Calculated properties

crystal, space group, case, functional, remark, result
HfVSe4, #65, "+3% [100] uniaxial strain, lateral dimensions fixed", PBEsol, -, mean distance to the nearest neighbour 2.513 Å; shortest distance from Hf to its first shell of neighbours 2.580 Å; longest distance from Hf to its first shell of neighbours 2.764 Å
Fe3Al, Fm-3m, at 10 GPa, PBEsol, -, lowest optical phonon at the zone centre (negative if imaginary) 240.5 cm⁻¹
CaGdPt2B2, #26, -, PBE+U, -, volume 17.4 Å³/atom
Ge2SiN4, Cc, -2% uniaxial strain along [010], r²SCAN, doubtful, hole mass (harmonic mean over directions) 1.351 m_e
GaCBr, #164, -, LDA, -, density of states within about 0.2 eV of the Fermi level 0.140 states/eV per atom
Ba2SnTiO6, #123, -, TPSS, doubtful, mean electron mass 0.41 m_e
Cr5Te8, #12, "(001) in-plane biaxial strain of +2%, no out-of-plane cell relaxation", LDA, -, "density of states within about 0.4 eV of the Fermi level 0.477 states/eV per atom; spin polarisation near the Fermi level 17.56 %; largest spin moment on one atom 2.675 μB; energy relative to the unstrained cell 7.241 meV/atom; mean in-plane stress, positive in tension 2.475 GPa"
CuAu-I ordered InGaAs2, -, -, PBE, -, energy of formation -0.28 eV/atom
Ti3NbCo8, #115, -, PBEsol, -, lattice constant a 4.644 Å; lattice constant c 6.568 Å; density 8.300 g/cm³; mean distance to the nearest neighbour 2.444 Å; shortest distance from Ti to its first shell of neighbours 2.690 Å; longest distance from Ti to its first shell of neighbours 2.862 Å
LiAg2Sb, #225, -, PBE, -, volume 19.4 Å³/atom
Sc2GaAlO6, #146, -, r²SCAN, -, elastic constant C33 267.8 GPa; elastic constant C44 90.67 GPa; Poisson's ratio (Hill average) 0.292; longitudinal speed of sound in a polycrystal 8.358 km/s; transverse speed of sound in a polycrystal 4.526 km/s; elastic Debye temperature 693.5 K
WZrSi2O8, #6, -, r²SCAN, -, density of states within about 0.4 eV of the Fermi level 0.209 states/eV per atom
TiSnSSe3, -, sheet, r2SCAN+SOC, -, work function 5.93 eV
Co3Pt3Al2, #69, -, optB86b-vdW, doubtful: it includes the strain energy of another functional's geometry, energy of formation -0.45 eV/atom
CsCl-type LuHg, -, -, PBE, -, bulk modulus 72 GPa
face-centered cubic tungsten, -, -, LAK, doubtful: the cell is unstable against strain in DFT, elastic constant C11 -79.15 GPa; elastic constant C12 474.4 GPa; elastic constant C44 -303.7 GPa